compound	case	theory	result
pre-reactive complex for gas-phase ligand exchange between GaF3 and Zn(C2H5)2 to form Ga(C2H5)F2 and Zn(C2H5)F	in the singlet electronic state	ωB97X-D3(BJ)	Zn–F distance (bond formed in the reaction) 2.68 angstrom; MBO of the Zn–F bond that forms in the reaction 0.06
gaseous ZnF(acac)	name: (acetylacetonato)fluorozinc	ωB97X-D3(BJ)	Zn–F interatomic distance 1.779 angstrom; zinc–oxygen distance (centre to ligand) 1.925 angstrom; smallest ∠(F–Zn–O) 131 degrees; largest F–Zn–O bond angle 132 degrees; θ_O-Zn-O 97 degrees
the reactant complex of the gas-phase ligand exchange AlF3 + Zn(C2H5)2 → Al(C2H5)F2 + Zn(C2H5)F	singlet	ωB97X-D3(BJ)	Zn–F distance (bond formed in the reaction) 2.66 angstrom; MBO of the Zn–F bond that forms in the reaction 0.07
gaseous ZnFCl⁻	doublet, anion of: chlorofluorozinc	ωB97X-D3(BJ)	Zn–F interatomic distance 1.873 angstrom; Zn–Cl interatomic distance 2.291 angstrom; chlorine–zinc–fluorine angle 118 degrees